DFT results

At the RPBE//rev-vdW-DF2 level, the splitting of adsorbed MoO₂Cl₂ into adsorbed MoOCl₂ and one O adatom on the Si-terminated (112) face of tetragonal MoSi₂ precovered with oxygen at an areal density of 7.3 atoms/nm² (lateral cell area: 1.24 nm²) (remark: the layer has a lower arrangement that the search missed; the surface itself rearranges; may include a further rebuilding of the surface; only an estimate, as no saddle converged; the clean surface's value is doubtful) shows a transition-state destabilization relative to the clean surface, both energies referenced to the gas (positive = less stable) of -0.35 eV.
At the optB88-vdW//rev-vdW-DF2 level, the reaction N2H4* → 2 NH2* on Ru(0001) precovered with 0.6 cymene per nm² (1.59 nm² cell, cymene: p-cymene) (remark: the same calculation in rev-vdW-DF2 missed its lab check on clean surfaces' barriers; the clean surface's cell may differ in width) shows a transition-state destabilization relative to the clean surface, both energies referenced to the gas (positive = less stable) of 0.24 eV.
According to optB88-vdW//rev-vdW-DF2, the reaction Ni(CO)4* → Ni(CO)3* + CO* on Al/Ni-terminated NiAl(110) precovered with 3.2 CH3 per nm² (lateral cell area: 0.94 nm²) (remark: the same calculation in rev-vdW-DF2 missed its lab check on clean surfaces' barriers; it binds differently on the clean surface) has a transition-state destabilization relative to the clean surface, both energies referenced to the gas (positive = less stable) of -1.38 eV.
According to optB88-vdW//rev-vdW-DF2, hydrogen transfer to the surface (H₂O* → OH* + H*) on Si-terminated CoSi₂(111) with an initial Si adatom density of 16.1 nm⁻² (lateral cell area: 1.12 nm²) (remark: the same calculation in rev-vdW-DF2 missed its lab check on clean surfaces' barriers; it binds differently on the clean surface) has a transition-state destabilization relative to the clean surface, both energies referenced to the gas (positive = less stable) of 0.03 eV.
According to r2SCAN+rVV10//rev-vdW-DF2, the reaction Sc(CH3NC(CH3)NCH2)* → Sc* + CH3NC(CH3)NCH2* on Al/Sc-terminated Al3Sc(111) precovered with 12.1 N per nm² (1.16 nm² cell) (remark: the same calculation in rev-vdW-DF2 missed its lab check on clean surfaces' barriers; the layer has a lower arrangement that the search missed; the surface itself rearranges; counts from the reactant's rearranged layer; the top may be too high, as its layer is in a higher form than the reactant's; may include a further rebuilding of the surface; only an estimate, as no saddle converged; it binds differently on the clean surface; the clean surface's value is doubtful) has a transition-state destabilization relative to the clean surface, both energies referenced to the gas (positive = less stable) of -2.45 eV.
According to rev-vdW-DF2, the reaction MoCp(CO)2(NO)* → MoCp(CO)2* + NO* on Mo(110) precovered with 1.7 (Cp) per nm² (lateral cell area: 1.75 nm²) (remark: this method missed its lab check on clean surfaces' barriers; the barrier may be too high, as the path starts above the reactants' lowest state; the clean surface's value is doubtful) has a transition-state destabilization relative to the clean surface, both energies referenced to the gas (positive = less stable) of -0.01 eV.
According to r2SCAN+rVV10//rev-vdW-DF2, the reaction Cu(acac)2* → Cu(CH3C(O)CHC(CH2)O)(acac)* + H* on Al-terminated θ-CuAl2(001) precovered with 5.5 C2H5 per nm² (1.83 nm² cell, acac: acetylacetonate) (remark: the same calculation in rev-vdW-DF2 missed its lab check on clean surfaces' barriers; the surface itself rearranges; the layer rearranges into a higher form than its reference, and a lower one may exist; it binds differently on the clean surface) has a transition-state destabilization relative to the clean surface, both energies referenced to the gas (positive = less stable) of 3.63 eV.
According to r2SCAN+rVV10//rev-vdW-DF2, the reaction HCl* → Cl* + H* on Rh(111) precovered with 7.0 Cl per nm² (1.01 nm² cell) (remark: the same calculation in rev-vdW-DF2 missed its lab check on clean surfaces' barriers; the slab's lower magnetic state isn't used; it binds differently on the clean surface; the clean surface's value is doubtful) has a transition-state destabilization relative to the clean surface, both energies referenced to the gas (positive = less stable) of 0.57 eV.
At the optB88-vdW//rev-vdW-DF2 level, the reaction Ir(EtCp)(chd)* → Ir(EtCp)* + chd* on Ir(111) precovered with 1.2 (EtCp) per nm² (1.61 nm² cell, chd: 1,3-cyclohexadiene) (remark: the same calculation in rev-vdW-DF2 missed its lab check on clean surfaces' barriers; the clean surface's value is doubtful; it binds differently on the clean surface) shows a transition-state destabilization relative to the clean surface, both energies referenced to the gas (positive = less stable) of 2.10 eV.
At the RPBE//rev-vdW-DF2 level, the reaction SiH4* → SiH3* + H* on Ni/Si-terminated NiSi(111) precovered with 1.3 (Cp) per nm² (lateral cell area: 1.54 nm²) (remark: the barrier may be too low, as DFT didn't follow the whole path; the clean surface's cell may differ in width; the clean surface's value is doubtful; it binds differently on the clean surface) shows a transition-state destabilization relative to the clean surface, both energies referenced to the gas (positive = less stable) of -0.03 eV.